crystal  theory  remark  result
BaF2(111) deposited on GaSb(111)A, fit 2  r2SCAN+rVV10 with HSE06 band edges  -  E_v(film) - E_v(substrate) -6.07 eV; E_c(film) - E_c(substrate) 2.15 eV
Mo3B2(100) on a BeTe(110) substrate  r2SCAN+rVV10  this method failed a lab check: work of separation  work of separation (WoS) 1.99 J m⁻²